Relaxed structures from a DFT study of these cases:
- bis(ethylcyclopentadienyl)ruthenium adsorbed on a full inhibitor layer of aniline (bound by aniline + OH* → C6H6N* + H2O; 4.6 per nm²) on hydroxylated monoclinic HfO2(-111), with 2.3 terminal OH and 2.3 bridging OH per nm²
- the reaction [C6H5N]H* + Ru(EtCp)2 → [C6H5N]Ru(EtCp)* + EtCpH (Ru(EtCp)2 = bis(ethylcyclopentadienyl)ruthenium) at a full inhibitor layer of aniline (bound by aniline + OH* → C6H6N* + H2O; 4.6 per nm²) on hydroxylated monoclinic HfO2(-111), with 2.3 terminal OH and 2.3 bridging OH per nm²
- bis(ethylcyclopentadienyl)ruthenium adsorbed on a full inhibitor layer of aniline (bound by aniline + OH* → C6H6N* + H2O; 4.6 per nm²), less one molecule per cell, on hydroxylated monoclinic HfO2(-111), with 2.3 terminal OH and 2.3 bridging OH per nm²
- the reaction [C6H6N]* + Ru(EtCp)2 → EtCp* + [C6H6N]Ru(EtCp) (Ru(EtCp)2 = bis(ethylcyclopentadienyl)ruthenium) at a full inhibitor layer of aniline (bound by aniline + OH* → C6H6N* + H2O; 4.6 per nm²), less one molecule per cell, on hydroxylated monoclinic HfO2(-111), with 2.3 terminal OH and 2.3 bridging OH per nm²
- the reaction O-H* + Ru(EtCp)2 → O-Ru(EtCp)* + EtCpH (Ru(EtCp)2 = bis(ethylcyclopentadienyl)ruthenium) at a full inhibitor layer of aniline (bound by aniline + OH* → C6H6N* + H2O; 4.6 per nm²), less one molecule per cell, on hydroxylated monoclinic HfO2(-111), with 2.3 terminal OH and 2.3 bridging OH per nm²

They can include metastable forms and reference structures, such as a clean host or a free molecule. Learned potentials proposed many of the starting structures, and made any amorphous part.

A slab (C44H55Hf36N5O73Ru), relaxed in r2SCAN+rVV10 with the first 45 atoms held:
214
Lattice="11.8704 0 0 -4.9449 11.0328 0 0 0 32.5" pbc="T T F"
H 5.751 0.775 6.004
H 0.148 4.439 6
H 6.411 8.122 6.001
O 6.536 0.742 6.556
O 0.933 4.409 6.553
O 7.196 8.091 6.554
H 7.313 2.317 6.789
H 1.708 5.995 6.787
H -3.897 9.674 6.787
O 7.827 3.063 7.194
O 2.221 6.74 7.193
O -3.384 10.418 7.194
O 10.59 0.437 7.717
O 4.985 4.115 7.717
O -0.62 7.793 7.717
O 4.18 0.523 7.891
O -1.425 4.201 7.891
O 4.84 7.878 7.891
O 1.743 1.992 8.309
Hf 9.5 2.307 8.263
O 8.008 5.67 8.308
Hf 3.895 5.984 8.263
O 2.403 9.348 8.307
Hf -1.71 9.662 8.263
Hf 6.26 0.164 8.485
O 8.253 0.694 8.528
Hf 3.756 2.563 8.468
Hf 0.655 3.841 8.484
O 2.648 4.372 8.528
Hf -1.849 6.241 8.467
Hf 6.92 7.519 8.484
O -2.957 8.05 8.527
Hf 4.416 9.918 8.467
Hf 0.508 0.409 8.787
Hf 6.774 4.087 8.787
Hf 1.168 7.764 8.787
O 5.817 2.115 9.188
O 0.213 5.793 9.187
O 6.478 9.47 9.187
O -0.555 2.245 9.378
O 5.71 5.923 9.378
O 0.105 9.6 9.378
O 8.502 3.201 9.729
O 2.897 6.879 9.728
O -2.708 10.556 9.728
O 3.708 2.787 10.432
O -1.899 6.47 10.434
O 4.365 10.143 10.437
O 6.623 0.151 10.791
O 1.015 3.833 10.782
O 7.28 7.506 10.788
O 0.201 0.3 10.944
O 6.47 3.98 10.943
O 0.864 7.66 10.943
Hf 5.495 1.978 11.293
Hf -0.112 5.657 11.293
Hf 6.147 9.336 11.301
Hf -0.267 2.287 11.541
Hf 6.004 5.965 11.548
O 4.222 0.41 11.576
O -1.388 4.091 11.563
O 4.879 7.766 11.582
Hf 0.398 9.643 11.555
O 9.637 1.675 11.714
Hf 8.514 3.495 11.746
O 4.035 5.361 11.713
Hf 2.904 7.175 11.75
O -1.57 9.032 11.716
Hf -2.696 10.849 11.743
Hf 8.365 0.113 12.011
Hf 2.758 3.803 11.989
Hf -2.848 7.469 12.001
O 1.775 1.803 12.328
O 8.041 5.475 12.344
O 2.432 9.156 12.35
O 7.239 1.953 12.506
O 1.629 5.632 12.499
O -3.97 9.302 12.497
O 4.53 2.951 12.855
O -1.075 6.622 12.869
O 5.176 10.288 12.879
O -0.242 2.653 13.56
O 6.049 6.329 13.576
O 0.435 9.992 13.589
O 8.84 3.542 13.903
O 3.207 7.216 13.907
O -2.368 10.899 13.888
O 8.033 0.001 14.132
O 2.428 3.681 14.094
O -3.185 7.349 14.121
Hf 1.493 1.699 14.452
Hf 7.758 5.367 14.49
Hf 2.148 9.04 14.497
O 0.237 0.136 14.763
Hf 7.625 1.983 14.798
Hf 4.494 3.211 14.818
Hf 2.021 5.641 14.817
Hf -1.103 6.88 14.834
Hf -3.568 9.344 14.774
O 5.653 1.399 14.854
O 6.503 3.816 14.872
O 0.049 5.077 14.885
O 0.903 7.482 14.915
O 6.323 8.765 14.894
Hf 5.167 10.573 14.857
Hf 5.012 7.184 15.03
Hf -1.247 3.484 15.052
Hf -0.595 10.858 15.053
O 4.098 5.236 15.341
O -1.509 8.902 15.338
O 9.7 1.572 15.373
O 3.247 1.662 15.534
O -2.345 5.318 15.553
O 3.927 9.002 15.558
O 0.411 2.618 16.113
N 6.659 6.402 16.297
N 1.073 10.073 16.296
H 7.24 7.228 16.477
H 1.677 10.887 16.454
H 0.932 3.242 16.641
H 11.5 0.428 16.931
N 7.535 1.864 16.919
N 1.959 5.425 16.937
N -3.624 9.39 16.898
H 5.352 3.383 16.954
H -0.142 7.047 17.012
H 8.402 1.508 17.301
H 2.827 5.081 17.333
H -2.857 8.881 17.327
C 6.427 5.808 17.583
C 0.93 9.452 17.581
C 6.323 10.68 17.647
C 5.352 2.589 17.7
H 8.343 4.863 17.715
C -0.194 6.23 17.732
H 2.962 8.78 17.679
H 4.459 6.674 17.797
C 7.224 9.605 17.808
H -1.111 10.093 17.846
C 6.544 1.872 17.881
C 0.951 5.43 17.884
C 7.408 5.059 18.226
C 2.013 8.827 18.2
C 5.227 6.054 18.258
C -0.273 9.554 18.282
H 3.402 3.066 18.413
H 9.619 0.729 18.458
H -2.103 6.823 18.485
C 4.311 2.51 18.609
C -1.244 6.177 18.633
C 5.292 10.877 18.557
C 7.049 8.778 18.93
C 1.012 4.635 19.045
C 6.674 1.158 19.086
H 7.737 7.954 19.092
H 1.903 4.045 19.238
H 7.584 0.597 19.269
C 7.2 4.583 19.517
C 5.016 5.574 19.542
C 1.893 8.322 19.49
C -0.393 9.037 19.564
C 5.098 10.02 19.63
H 0.986 1.74 19.73
C -1.189 5.343 19.742
C 4.439 1.768 19.774
C 6.003 8.98 19.817
C 5.649 1.12 20.015
H 7.97 3.988 19.994
C -0.036 4.591 19.951
H 4.077 5.782 20.044
H 2.753 7.854 19.956
H -1.338 9.121 20.089
C 6.009 4.841 20.183
C 0.691 8.42 20.178
H 4.289 10.181 20.331
H -2.008 5.315 20.449
H 3.63 1.729 20.495
C 0.743 1.194 20.629
H 5.897 8.313 20.665
H 0.06 3.957 20.825
H -2.482 10.82 20.844
H 5.786 0.542 20.922
C 1.518 0.152 21.216
H 10.624 2.04 21.217
H 5.846 4.456 21.183
H 0.593 8.009 21.176
C -0.44 1.348 21.414
H 3.07 3.996 21.946
H 4.959 2.218 22.441
C -4.128 10.7 22.36
C 11.466 0.406 22.49
Ru 1.284 1.775 22.668
H -0.89 10.937 22.669
C 2.603 3.517 22.796
H 0.667 4.626 23.01
H -3.795 9.908 23.015
H 4.686 10.542 23.051
H 5.655 0.013 23.426
C 4.551 1.882 23.397
C 1.331 3.848 23.355
C 10.377 0.184 23.492
C 4.622 0.361 23.484
C 3.176 2.449 23.561
H 9.862 1.134 23.665
H 5.191 2.318 24.174
H -0.744 11.031 24.424
C 1.104 2.983 24.468
C 2.238 2.123 24.594
H 6.337 9.638 24.676
C 5.912 10.634 24.815
H 0.235 2.989 25.109
H 11.629 0.235 25.256
H 2.374 1.367 25.353
H 5.088 10.543 25.524

A slab (C44H55Hf36N5O73Ru), relaxed in r2SCAN+rVV10 with the first 45 atoms held:
214
Lattice="11.8704 0 0 -4.9449 11.0328 0 0 0 32.5" pbc="T T F"
H 5.751 0.775 6.004
H 0.148 4.439 6
H 6.411 8.122 6.001
O 6.536 0.742 6.556
O 0.933 4.409 6.553
O 7.196 8.091 6.554
H 7.313 2.317 6.789
H 1.708 5.995 6.787
H -3.897 9.674 6.787
O 7.827 3.063 7.194
O 2.221 6.74 7.193
O -3.384 10.418 7.194
O 10.59 0.437 7.717
O 4.985 4.115 7.717
O -0.62 7.793 7.717
O 4.18 0.523 7.891
O -1.425 4.201 7.891
O 4.84 7.878 7.891
O 1.743 1.992 8.309
Hf 9.5 2.307 8.263
O 8.008 5.67 8.308
Hf 3.895 5.984 8.263
O 2.403 9.348 8.307
Hf -1.71 9.662 8.263
Hf 6.26 0.164 8.485
O 8.253 0.694 8.528
Hf 3.756 2.563 8.468
Hf 0.655 3.841 8.484
O 2.648 4.372 8.528
Hf -1.849 6.241 8.467
Hf 6.92 7.519 8.484
O -2.957 8.05 8.527
Hf 4.416 9.918 8.467
Hf 0.508 0.409 8.787
Hf 6.774 4.087 8.787
Hf 1.168 7.764 8.787
O 5.817 2.115 9.188
O 0.213 5.793 9.187
O 6.478 9.47 9.187
O -0.555 2.245 9.378
O 5.71 5.923 9.378
O 0.105 9.6 9.378
O 8.502 3.201 9.729
O 2.897 6.879 9.728
O -2.708 10.556 9.728
O 3.708 2.787 10.432
O -1.899 6.47 10.435
O 4.365 10.144 10.437
O 6.623 0.152 10.791
O 1.014 3.832 10.782
O 7.28 7.506 10.789
O 0.201 0.3 10.944
O 6.471 3.981 10.943
O 0.864 7.66 10.943
Hf 5.496 1.977 11.294
Hf -0.114 5.657 11.294
Hf 6.148 9.336 11.3
Hf -0.267 2.287 11.54
Hf 6.004 5.966 11.548
O 4.222 0.411 11.575
O -1.389 4.09 11.564
O 4.879 7.766 11.581
Hf 0.398 9.643 11.555
O 9.637 1.675 11.713
Hf 8.514 3.494 11.746
O 4.035 5.361 11.713
Hf 2.905 7.176 11.748
O -1.57 9.032 11.717
Hf -2.695 10.848 11.743
Hf 8.365 0.115 12.01
Hf 2.758 3.803 11.987
Hf -2.847 7.469 12.002
O 1.775 1.803 12.328
O 8.041 5.475 12.347
O 2.432 9.157 12.35
O 7.238 1.953 12.507
O 1.63 5.632 12.498
O -3.97 9.302 12.499
O 4.531 2.953 12.855
O -1.077 6.622 12.869
O 5.176 10.288 12.879
O -0.243 2.648 13.559
O 6.048 6.328 13.577
O 0.436 9.997 13.589
O 8.837 3.538 13.904
O 3.209 7.217 13.905
O -2.368 10.899 13.889
O 8.034 0.003 14.132
O 2.427 3.681 14.093
O -3.185 7.348 14.125
Hf 1.493 1.699 14.452
Hf 7.756 5.365 14.491
Hf 2.148 9.042 14.494
O 0.237 0.136 14.766
Hf 7.624 1.982 14.803
Hf 4.493 3.213 14.817
Hf 2.021 5.642 14.809
Hf -1.105 6.879 14.837
Hf -3.567 9.344 14.776
O 5.652 1.402 14.858
O 6.502 3.815 14.881
O 0.048 5.076 14.877
O 0.903 7.484 14.902
O 6.325 8.765 14.898
Hf 5.168 10.573 14.856
Hf -1.247 3.483 15.05
Hf 5.012 7.184 15.031
Hf -0.595 10.859 15.053
O 4.094 5.236 15.342
O -1.506 8.903 15.339
O 9.701 1.572 15.376
O 3.248 1.665 15.535
O -2.347 5.314 15.552
O 3.927 9.002 15.557
O 0.413 2.621 16.113
N 6.657 6.402 16.299
N 1.079 10.079 16.293
H 1.685 10.894 16.446
H 7.24 7.225 16.479
H 0.935 3.253 16.63
H 11.488 0.41 16.931
N 7.539 1.857 16.927
N 1.942 5.432 16.93
N -3.617 9.388 16.901
H 5.332 3.341 16.975
H -0.111 7.109 16.97
H 8.414 1.511 17.301
H 2.797 5.074 17.342
H -2.842 8.89 17.326
C 6.42 5.808 17.584
C 0.94 9.465 17.581
C 5.357 2.56 17.733
H 8.336 4.863 17.718
C -0.206 6.287 17.679
H 2.968 8.78 17.674
C 6.325 10.665 17.657
H 4.452 6.674 17.793
C 7.239 9.602 17.819
C 6.561 1.861 17.904
C 0.915 5.457 17.855
H -1.095 10.124 17.852
C 7.401 5.06 18.229
C 2.02 8.833 18.197
C 5.219 6.056 18.256
C -0.26 9.577 18.285
H -2.117 6.926 18.387
H 9.617 0.705 18.471
H 3.406 3.013 18.469
C -1.278 6.26 18.555
C 5.301 10.862 18.576
C 4.326 2.471 18.654
C 0.929 4.656 19.013
C 7.083 8.786 18.953
C 6.718 1.161 19.116
H 7.78 7.968 19.116
H 1.799 4.04 19.226
H 7.64 0.618 19.294
C 7.191 4.587 19.521
C 5.007 5.578 19.542
C 1.898 8.323 19.485
H 1.09 1.625 19.645
C -0.384 9.055 19.564
C -1.268 5.425 19.663
C 5.129 10.015 19.661
C 4.48 1.734 19.821
C 6.046 8.987 19.849
C -0.141 4.642 19.893
H 7.96 3.993 20.001
H 4.067 5.786 20.043
H 2.755 7.849 19.95
C 5.704 1.114 20.057
H -1.328 9.144 20.089
C 6.001 4.848 20.185
C 0.696 8.425 20.173
H -2.101 5.417 20.354
H 4.325 10.178 20.369
H 3.676 1.676 20.544
C 0.809 1.181 20.588
H 5.955 8.327 20.705
H -0.08 4.01 20.77
H 5.858 0.55 20.971
H 10.698 2.127 21.028
H -2.454 10.803 21.01
H 5.841 4.469 21.187
H 0.596 8.012 21.17
C 1.541 0.189 21.304
C -0.384 1.449 21.323
H 3.599 3.653 21.778
H 1.27 4.889 22.275
C 11.468 0.628 22.494
C -4.144 10.883 22.476
Ru 1.337 1.96 22.569
C 2.943 3.453 22.612
C 1.7 4.102 22.874
H -1.412 3.808 22.998
H 4.627 10.911 23.066
H -3.845 10.163 23.222
H -0.823 5.443 23.288
C 10.346 0.541 23.478
H 9.879 1.526 23.569
C 3.162 2.489 23.642
H 4.015 1.833 23.728
C -1.179 4.535 23.778
C 1.134 3.545 24.066
H -2.1 4.785 24.307
C 2.049 2.548 24.536
C -0.135 3.972 24.736
H 6.173 10.034 24.802
C 10.76 0.03 24.852
H 11.565 0.643 25.262
H -0.551 3.118 25.279
H 1.916 1.944 25.423
H 9.919 0.053 25.547
H 0.103 4.727 25.496

A slab (C44H55Hf36N5O73Ru), relaxed in r2SCAN+rVV10 with the first 45 atoms held:
214
Lattice="11.8704 0 0 -4.9449 11.0328 0 0 0 32.5" pbc="T T F"
H 5.751 0.775 6.004
H 0.148 4.439 6
H 6.411 8.122 6.001
O 6.536 0.742 6.556
O 0.933 4.409 6.553
O 7.196 8.091 6.554
H 7.313 2.317 6.789
H 1.708 5.995 6.787
H -3.897 9.674 6.787
O 7.827 3.063 7.194
O 2.221 6.74 7.193
O -3.384 10.418 7.194
O 10.59 0.437 7.717
O 4.985 4.115 7.717
O -0.62 7.793 7.717
O 4.18 0.523 7.891
O -1.425 4.201 7.891
O 4.84 7.878 7.891
O 1.743 1.992 8.309
Hf 9.5 2.307 8.263
O 8.008 5.67 8.308
Hf 3.895 5.984 8.263
O 2.403 9.348 8.307
Hf -1.71 9.662 8.263
Hf 6.26 0.164 8.485
O 8.253 0.694 8.528
Hf 3.756 2.563 8.468
Hf 0.655 3.841 8.484
O 2.648 4.372 8.528
Hf -1.849 6.241 8.467
Hf 6.92 7.519 8.484
O -2.957 8.05 8.527
Hf 4.416 9.918 8.467
Hf 0.508 0.409 8.787
Hf 6.774 4.087 8.787
Hf 1.168 7.764 8.787
O 5.817 2.115 9.188
O 0.213 5.793 9.187
O 6.478 9.47 9.187
O -0.555 2.245 9.378
O 5.71 5.923 9.378
O 0.105 9.6 9.378
O 8.502 3.201 9.729
O 2.897 6.879 9.728
O -2.708 10.556 9.728
O 3.708 2.788 10.432
O -1.898 6.47 10.434
O 4.365 10.145 10.437
O 6.623 0.152 10.791
O 1.015 3.832 10.783
O 7.28 7.506 10.788
O 0.201 0.301 10.944
O 6.471 3.981 10.944
O 0.865 7.66 10.943
Hf 5.495 1.978 11.295
Hf -0.113 5.657 11.294
Hf 6.147 9.336 11.3
Hf -0.267 2.288 11.542
Hf 6.004 5.966 11.548
O 4.221 0.411 11.574
O -1.388 4.091 11.562
O 4.878 7.767 11.578
Hf 0.398 9.644 11.554
O 9.638 1.675 11.715
Hf 8.514 3.495 11.746
O 4.035 5.361 11.715
Hf 2.905 7.176 11.749
O -1.57 9.033 11.717
Hf -2.696 10.85 11.742
Hf 8.365 0.115 12.01
Hf 2.759 3.803 11.99
Hf -2.847 7.47 12
O 1.773 1.804 12.33
O 8.042 5.475 12.345
O 2.433 9.157 12.35
O 7.239 1.954 12.508
O 1.629 5.632 12.5
O -3.971 9.303 12.498
O 4.528 2.949 12.856
O -1.077 6.621 12.868
O 5.175 10.287 12.879
O -0.243 2.653 13.562
O 6.05 6.336 13.575
O 0.437 9.998 13.586
O 8.844 3.541 13.904
O 3.208 7.217 13.905
O -2.371 10.899 13.886
O 8.034 0.003 14.134
O 2.428 3.682 14.097
O -3.184 7.351 14.121
Hf 1.491 1.7 14.454
Hf 7.759 5.369 14.488
Hf 2.147 9.042 14.494
O 0.234 0.139 14.769
Hf 7.628 1.986 14.798
Hf 4.494 3.212 14.822
Hf 2.022 5.644 14.811
Hf -1.104 6.882 14.834
Hf -3.568 9.347 14.772
O 5.656 1.403 14.857
O 6.504 3.819 14.858
O 0.05 5.078 14.886
O 0.902 7.485 14.905
O 6.324 8.768 14.898
Hf 5.165 10.572 14.856
Hf 5.012 7.185 15.031
Hf -0.595 10.861 15.047
Hf -1.245 3.485 15.056
O 4.1 5.238 15.341
O -1.505 8.904 15.331
O 9.697 1.572 15.381
O 3.248 1.66 15.53
O -2.344 5.318 15.554
O 3.924 9.001 15.558
O 0.411 2.619 16.119
N 6.668 6.412 16.293
N 1.071 10.079 16.294
H 7.252 7.236 16.464
H 1.677 10.892 16.453
H 0.933 3.244 16.644
H 11.4 0.336 16.933
N 7.53 1.896 16.927
H 5.386 3.461 16.922
N 1.961 5.448 16.933
N -3.604 9.393 16.899
H -0.142 7.068 16.998
H 8.393 1.552 17.33
H 2.831 5.11 17.331
H -2.814 8.909 17.313
C 6.436 5.833 17.586
C 0.91 9.469 17.582
C 5.344 2.658 17.656
H 8.349 4.883 17.721
C -0.192 6.257 17.723
H 2.928 8.761 17.701
C 6.282 10.582 17.663
H 4.475 6.715 17.796
C 7.26 9.578 17.83
H -1.119 10.156 17.827
C 6.519 1.919 17.868
C 0.954 5.458 17.88
C 7.416 5.085 18.233
C 1.977 8.831 18.216
H 3.379 3.156 18.309
C 5.238 6.09 18.259
C -0.296 9.6 18.272
H 9.48 0.49 18.45
C 4.274 2.589 18.532
H -2.101 6.852 18.472
C -1.24 6.211 18.628
C 5.242 10.711 18.576
C 1.017 4.671 19.047
C 7.171 8.778 18.983
C 6.604 1.204 19.078
H 1.904 4.075 19.24
H 7.924 8.014 19.154
H 7.499 0.63 19.289
C 7.203 4.612 19.524
C 5.023 5.612 19.543
C 1.836 8.341 19.509
C -0.438 9.099 19.558
C 4.354 1.839 19.695
C -1.18 5.39 19.745
C 5.131 9.868 19.671
H 0.57 1.711 19.842
C 6.126 8.919 19.881
C 5.55 1.179 19.975
H 7.971 4.016 20.002
C -0.025 4.642 19.957
H 4.085 5.827 20.045
H 2.682 7.86 19.988
H -1.385 9.213 20.075
C 6.011 4.875 20.186
C 0.63 8.468 20.186
H 3.519 1.803 20.386
H 4.314 9.976 20.374
H 10.077 2.706 20.514
H -1.998 5.364 20.455
C 0.447 1.184 20.778
H 0.071 4.009 20.834
H 6.087 8.274 20.751
H 5.651 0.602 20.887
H -2.624 11.003 20.922
H 9.163 1.288 20.97
H 5.844 4.493 21.187
H 0.518 8.071 21.188
C 1.371 0.256 21.347
C 9.9 2.012 21.34
C 11.169 1.269 21.63
H 2.692 4.18 21.808
H 4.698 2.509 22.283
H 8.362 3.232 22.264
C 9.307 2.754 22.532
C -4.139 10.799 22.564
C 11.403 0.392 22.739
Ru 1.087 1.912 22.739
C 2.3 3.724 22.707
H 3.953 0.179 22.821
H 9.997 3.52 22.892
H 0.313 4.732 22.968
H -3.682 10.089 23.238
C 4.376 2.247 23.293
C 1.039 4.013 23.318
H 5.608 0.464 23.392
H 9.108 2.075 23.363
C 4.563 0.751 23.523
C 2.975 2.736 23.497
H 10.731 0.229 23.569
H 5.032 2.801 23.976
H 4.264 0.462 24.532
C 0.919 3.195 24.482
C 2.108 2.409 24.591
H 0.076 3.168 25.157
H 2.316 1.686 25.366

A slab (C30H37Hf36N5O73), relaxed in r2SCAN+rVV10 with the first 45 atoms held:
181
Lattice="11.8704 0 0 -4.9449 11.0328 0 0 0 30" pbc="T T F"
H 5.751 0.775 6.004
H 0.148 4.439 6
H 6.411 8.122 6.001
O 6.536 0.742 6.556
O 0.933 4.409 6.553
O 7.196 8.091 6.554
H 7.313 2.317 6.789
H 1.708 5.995 6.787
H -3.897 9.674 6.787
O 7.827 3.063 7.194
O 2.221 6.74 7.193
O -3.384 10.418 7.194
O 10.59 0.437 7.717
O 4.985 4.115 7.717
O -0.62 7.793 7.717
O 4.18 0.523 7.891
O -1.425 4.201 7.891
O 4.84 7.878 7.891
O 1.743 1.992 8.309
Hf 9.5 2.307 8.263
O 8.008 5.67 8.308
Hf 3.895 5.984 8.263
O 2.403 9.348 8.307
Hf -1.71 9.662 8.263
Hf 6.26 0.164 8.485
O 8.253 0.694 8.528
Hf 3.756 2.563 8.468
Hf 0.655 3.841 8.484
O 2.648 4.372 8.528
Hf -1.849 6.241 8.467
Hf 6.92 7.519 8.484
O -2.957 8.05 8.527
Hf 4.416 9.918 8.467
Hf 0.508 0.409 8.787
Hf 6.774 4.087 8.787
Hf 1.168 7.764 8.787
O 5.817 2.115 9.188
O 0.213 5.793 9.187
O 6.478 9.47 9.187
O -0.555 2.245 9.378
O 5.71 5.923 9.378
O 0.105 9.6 9.378
O 8.502 3.201 9.729
O 2.897 6.879 9.728
O -2.708 10.556 9.728
O 3.708 2.787 10.432
O -1.899 6.47 10.435
O 4.365 10.144 10.437
O 6.623 0.151 10.791
O 1.015 3.833 10.782
O 7.28 7.506 10.788
O 0.201 0.3 10.944
O 6.471 3.981 10.943
O 0.864 7.66 10.943
Hf 5.495 1.978 11.294
Hf -0.113 5.657 11.294
Hf 6.148 9.336 11.3
Hf -0.267 2.287 11.54
Hf 6.004 5.965 11.548
O 4.222 0.411 11.576
O -1.389 4.091 11.563
O 4.879 7.767 11.582
Hf 0.397 9.643 11.555
O 9.637 1.676 11.713
Hf 8.514 3.495 11.746
O 4.034 5.361 11.712
Hf 2.904 7.175 11.749
O -1.571 9.032 11.716
Hf -2.696 10.849 11.742
Hf 8.364 0.114 12.009
Hf 2.759 3.804 11.988
Hf -2.847 7.469 12.001
O 1.775 1.803 12.328
O 8.041 5.475 12.346
O 2.432 9.156 12.35
O 7.238 1.953 12.508
O 1.629 5.632 12.501
O -3.97 9.302 12.498
O 4.531 2.954 12.854
O -1.076 6.624 12.869
O 5.175 10.289 12.877
O -0.242 2.652 13.559
O 6.048 6.328 13.576
O 0.434 9.992 13.588
O 8.839 3.541 13.904
O 3.207 7.216 13.908
O -2.369 10.899 13.888
O 8.033 0.001 14.131
O 2.428 3.681 14.093
O -3.186 7.348 14.123
Hf 1.493 1.7 14.451
Hf 7.758 5.367 14.491
Hf 2.148 9.04 14.496
O 0.236 0.136 14.764
Hf 7.626 1.981 14.801
Hf 4.495 3.212 14.818
Hf 2.02 5.639 14.817
Hf -1.104 6.881 14.836
Hf -3.569 9.345 14.774
O 5.653 1.401 14.854
O 6.505 3.814 14.881
O 0.048 5.077 14.88
O 0.904 7.482 14.917
O 6.322 8.767 14.894
Hf 5.167 10.574 14.852
Hf 5.012 7.185 15.029
Hf -1.246 3.484 15.051
Hf -0.595 10.859 15.051
O 4.098 5.236 15.342
O -1.508 8.901 15.334
O 9.7 1.571 15.37
O 3.249 1.664 15.532
O -2.344 5.317 15.554
O 3.927 9.004 15.56
O 0.409 2.615 16.107
N 6.665 6.407 16.291
N 1.076 10.075 16.289
H 1.683 10.888 16.447
H 7.245 7.233 16.469
H 0.926 3.225 16.654
H 11.539 0.462 16.946
N 7.542 1.841 16.926
N 1.949 5.406 16.936
N -3.62 9.392 16.898
H 5.348 3.348 16.966
H -0.125 7.058 17.034
H 8.41 1.48 17.303
H 2.814 5.053 17.334
H -2.853 8.878 17.32
C 6.422 5.822 17.579
C 0.922 9.465 17.577
C 5.362 2.563 17.72
H 8.328 4.859 17.725
C -0.194 6.228 17.737
H 2.949 8.781 17.7
C 6.376 10.733 17.688
H 4.461 6.709 17.776
C 7.253 9.637 17.829
H -1.113 10.133 17.821
C 6.559 1.854 17.897
C 0.931 5.397 17.873
C 7.392 5.066 18.231
C 5.22 6.084 18.244
C 1.995 8.839 18.212
C -0.285 9.587 18.268
H 3.412 3.026 18.437
H 9.734 0.842 18.545
H -2.094 6.839 18.498
C 4.325 2.48 18.635
C -1.249 6.172 18.632
C 5.389 10.976 18.638
C 0.962 4.556 19.003
C 7.09 8.822 18.963
C 6.703 1.154 19.11
H 7.753 7.972 19.101
H 1.831 3.929 19.17
H 7.621 0.604 19.291
C 7.168 4.595 19.52
C 4.993 5.605 19.526
C 1.858 8.349 19.505
C -0.423 9.091 19.556
C -1.22 5.305 19.716
C 5.215 10.139 19.731
C 4.466 1.743 19.801
C -0.091 4.513 19.902
C 6.086 9.063 19.887
C 5.685 1.115 20.046
H 7.928 3.992 20.004
H 4.051 5.818 20.019
H 2.71 7.882 19.987
H -1.365 9.214 20.078
C 5.975 4.864 20.175
C 0.65 8.466 20.181
H -2.041 5.277 20.419
H 3.654 1.678 20.516
H 4.438 10.331 20.461
H 5.984 8.4 20.739
H -0.029 3.85 20.758
H 5.83 0.551 20.96
H 5.799 4.479 21.172
H 0.543 8.074 21.186
